Computed values

crystal & space group & functional & result \\
\hline
ZnCuPtTi & F-43m & DFT (r2SCAN) & Ti 3d PDOS at E_F (states/eV/Ti atom) 1.75; Pt 5d PDOS at E_F (states/eV/Pt atom) 0.23; Cu 3d PDOS at E_F (states/eV/Cu atom) 0.25; Zn 3d PDOS at E_F (states/eV/Zn atom) 0.011 \\
TbCuAl & P-62m & DFT (r2SCAN) & aluminum electric field gradient (V_zz) 0.64 ×10²¹ V/m²; asymmetry parameter of the electric field gradient at Al 0.08; absolute value of eQV_zz/h at the aluminum nucleus 2.27 MHz; maximum aluminum nuclear quadrupole resonance (NQR) frequency 0.680 MHz \\
C₁₂H₉AgN₄O₃ & P-1 & r²SCAN+rVV10 & average electron effective mass 10.00 mₑ \\
Ag₁₀Pd₂Sr & Fmmm & DFT (r2SCAN) & maximum ρλ over the transport axes 16.1 ×10⁻¹⁶ Ω m² \\
In₂PdMg₈ & I4/mmm & DFT (r2SCAN) & CIELAB lightness L* 91; CIELAB red-green coordinate a* 0.00; b* value -1; chroma C* 1 \\
Ca5Ge2P6 & Pbam & DFT (r2SCAN) & calculated bandgap 0.10 eV \\
YPdCu2Ga4 & R-3m & DFT (r2SCAN) & Y 4d electron count per atom (filled states) 2.1; occupied Y 4d band center relative to the Fermi level -2.25 eV; Pd 4d electron count per atom (filled states) 9.3; occupied Pd 4d band center relative to the Fermi level -3.73 eV; Cu 3d electron count per atom (filled states) 9.7; occupied Cu 3d band center relative to the Fermi level -3.53 eV \\
CuCaSrGeSi₂ & Fmmm & DFT (r2SCAN) & CIELAB lightness L* 71; CIELAB red-green coordinate a* -3; b* value -4; chroma C* 5 \\